We ran r2SCAN+rVV10 on a free-standing (100) slab of antipolar orthorhombic (Pbca) HfO2 with 6 cation layers (indexed on a 10.0 × 5.2 × 5.0 Å cell, with 1 × (O replaced by 2 Cl) on each face per 26 Å² cell) (remark: not checked against measurements; the k-mesh can miss a band edge) and found that its electron affinity E_vac − EC (bulk EC, avg. of both faces) is 4.11 eV.
We ran HSE06 on r2SCAN+rVV10 geometries on a free-standing (001) slab of polar orthorhombic (Pca21) ZrO2 with 6 cation layers (polar axis c, with 1 × (O replaced by N on the positive face and H⁺ added on the negative face) per 27 Å² cell) (remark: not checked against measurements; sensitive to the arrangement of H; the k-mesh can miss a band edge) and found that its electron affinity (EA) based on the bulk conduction band edge, on the face with positive polarisation charge is 3.45 eV and its bulk-referenced electron affinity (negative polarization face) is 1.95 eV.
When an unsupported 8-cation-layer Hf0.5Zr0.5O2 (100) slab cleaved from the centrosymmetric orthorhombic Pbcn phase (indexed on a 4.9 × 5.7 × 5.2 Å cell, Hf and Zr in alternate planes, bare) is calculated with one-shot HSE06 on r2SCAN+rVV10 orbitals and geometries (remark: not checked against measurements; the k-mesh can miss a band edge), the electron affinity E_vac − EC (bulk EC, avg. of both faces) is 2.27 eV.